Calculations on an ordered monolayer of the silanetriol C10H7F17O3Si (O-H* + R-Si(OH)3 → O-Si(OH)2R* + H2O, R = 1H,1H,2H,2H-perfluorodecyl) on α-Al$_{2}$O$_{3}$(0001) (hydroxylated, 15.3 μ-OH/nm²) (3.41 molecules per nm², 2 per cell) with r²SCAN+rVV10 on rev-vdW-DF2 geometries (remark: not checked against measurements; the silanes aren't cross-linked) yield a ΔE$_{rxn}$ per molecule (vs uncoated surface + gas, negative if favourable) of -1.22 eV.